r²SCANh run on ordered Sr0.2Ca0.8O (space group No. 12) finished: calculated bandgap energy = 5.0 eV